Calculated properties

| crystal | symmetry | case | theory | remark | electron effective mass m* [m₀] | measured |
|---|---|---|---|---|---|---|
| InGa3Se4 | P3m1 | - | optB88-vdW | - | 0.10 | - |
| SrC<sub>2</sub>N<sub>2</sub>S<sub>2</sub> | C2/c | -1% (001) biaxial strain | r2SCAN | doubtful | 1.64 | - |
| TaNbO<sub>5</sub> | I4mm | 8 GPa | WC | - | 0.36 | - |
| AlB5N6 | R32 | - | PBE+D4 | - | 0.98 | - |
| AlCl3 (aluminum chloride) | - | two-dimensional crystal, +1% equibiaxial in-plane strain | GLLB-SC | doubtful | 1.54 | - |
| WMo3S6Se2 | Pm | +1% uniaxial strain along [010], other dimensions held | GLLB-SC | - | 0.67 | - |
| ordered W<sub>0.75</sub>Mo<sub>0.25</sub>S<sub>0.5</sub>Se<sub>1.5</sub> | Pm | uniaxial [010] strain of +4.5% | optB88-vdW | - | 0.61 | - |
| MgF<sub>2</sub> | Pa-3 | 5 GPa | PBEsol | - | 0.50 | - |
| AlB<sub>7</sub>N<sub>8</sub> | Cm | 1 GPa | GLLB-SC | - | 1.73 | - |
| SiO2 | P6222 | at 4 GPa | MS2 | - | 0.52 | SiO2 (amorphous): electron mass 0.5 m_e (film, tunnelling effective mass, thermally grown thin oxide, Fowler-Nordheim tunnelling) |
| Ba<sub>3</sub>Zr<sub>2</sub>SnO<sub>9</sub> | Pmm2 | lattice parameters set to Ba<sub>3</sub>Ti<sub>2</sub>SnO<sub>9</sub> values | PBEsol | - | 0.49 | - |
| ordered Ge<sub>0.2</sub>Si<sub>0.8</sub>C | I-4m2 | +2.4% (001) biaxial strain | GFN1-xTB (tight binding) | doubtful | 0.54 | - |
| Al<sub>3</sub>P<sub>3</sub>N<sub>8</sub> | R-3m | - | optB88-vdW | - | 0.29 | - |
| ordered Mg<sub>0.5</sub>Cd<sub>0.5</sub>Ga<sub>2</sub>O<sub>4</sub> | F-43m | - | AM05 | - | 0.24 | - |
| MgGeO<sub>3</sub> | Cm | uniaxial [100] strain of -0.5% | r2SCAN | - | 0.30 | - |
| ScZnAlO<sub>4</sub> | R3m | -2.4% (0001) biaxial strain | PW91 | - | 0.43 | - |